Calculations on Te_Se (next to 4 Cd) in Cd2 S2 Se1 Zn1 in R3, rhombohedral (1 in 4) with DFT-r2SCAN yield a lattice constant a of 7.115 Å, a lattice constant c of 20.35 Å, a mean distance from the doped site to its 4 nearest neighbours of 2.750 Å and a change in volume per atom of 1.752 %.

With DFT-r2SCAN, we obtain for Ba_Cs (18-fold site) in Cs6 Fe2 O5 in Cm, monoclinic (1 in 12) a lattice constant a of 7.319 Å, a lattice constant b of 12.50 Å, a lattice constant c of 7.230 Å, a mean distance from the doped site to its 2 nearest neighbours of 2.680 Å and a change in volume per atom of -2.240 %.